Simulation summary

## a-InGaZnO4 obtained at a quenching rate of 270 K ps⁻¹, Ga atom (bonded to 4 O at 1.83 to 1.89 Å) (the higher in coupling of 2 such), quenched, defect-free, sample ID 4
LAK on r²SCAN geometries results
remark: such values missed their lab check; a learned potential made the glass
C_Q (e²qQ/h) of ⁷¹Ga: 13.7 MHz